- Li2Ba2BiSb (Imma), +2% biaxial strain in the (001) plane: PBEsol (remark: doubtful: the gap is so narrow that the bands may be inverted) hole mass (harmonic mean over directions) 0.142 m_e
- coesite (SiO2) (#15): HSE06 calculated band gap 7.69 eV [experiment: SiO2 (amorphous, fused silica): band gap 9.0 eV (298 K)]